Simulation summary

We ran PET-MAD-S 1.6 (machine-learned potential) on Na2AuP in No. 63 and found that its lowest ω_opt(Γ) (< 0 if imaginary) is 55.90 cm-1.

When WHfCSi in No. 160 (on the lattice of WTiCSi) is calculated with r2SCAN meta-GGA, the mean NN distance is 2.240 Å and the mean bond length between the Hf site and its 3 nearest neighbours is 2.187 Å.

When CsAsBr4 in No. 65 is calculated with DFT-LDA, the atomic volume is 37.7 Å3/atom.

We ran DFT (PBEsol) on Fe2AlO4 spinel in No. 227 (+1.2% shear strain between [001] and [110]) and found that its electronic DOS in a window of about ±0.4 eV centered on the Fermi energy is 0.430 states/eV per atom, its maximum spin magnetic moment on a single atom is 3.791 μB, its total energy per atom referenced to zero strain is 0.379 meV per atom and its tangential stress is 0.886 GPa.

We ran DFT (PBE) on BiNbAs2I2 in No. 44 (remark: doubtful: the average over energy may be far from the value at the Fermi level itself, and can even change the other way) and found that its electronic DOS in a window of about ±0.4 eV centered on the Fermi energy is 0.305 states/eV per atom.

When TaTiSi in No. 153 is calculated with DFT (PBEsol), the electronic DOS in a window of about ±0.2 eV centered on the Fermi energy is 0.847 states/eV per atom.

We ran DFT-LDA on Al3As2Sb in P3m1 (+1% biaxial strain in the (0001) plane, other dimensions held) and found that its electron effective mass m* is 0.19 m_e.

We ran PET-MAD-S 1.6 (machine-learned potential) on corundum-type indium oxide and found that its Voigt–Reuss–Hill shear modulus is 69.69 GPa, its VRH Young's modulus is 184.2 GPa, its elastic modulus C11 is 293.9 GPa, its elastic modulus C12 is 151.9 GPa, its elastic modulus C13 is 113.4 GPa and its elastic modulus C33 is 225.2 GPa. As measured, In2O3 (phase not stated) has a Young's modulus of 160.03 GPa (film, 298 K, crystallised by plasma bombardment at -800 V bias, on glass, 30 nm indentation depth, nanoindentation).

When ordered Sn0.5Ge0.25Si0.25O2 in No. 35 is calculated with MACE-MPA-0 (machine-learned potential), the enthalpy of formation is -1.98 eV atom⁻¹.

We ran DFT (PBE) on Ba2TiPbO6 in No. 123 and found that its enthalpy of formation is -2.34 eV atom⁻¹.

We ran RPBE on germanium monosulfide in No. 160 (+2% uniaxial strain along [0001]) and found that its computed band-gap energy is 0.34 eV. Measurements on unstrained GeS (Pnma) find a band gap of 1.77 eV (298 K).

We ran PET-OMat-S (machine-learned potential) on niobium pentachloride in No. 71 (remark: doubtful: it includes the strain energy of another functional's geometry) and found that its energy relative to the I4/m phase is 337.8 meV per atom.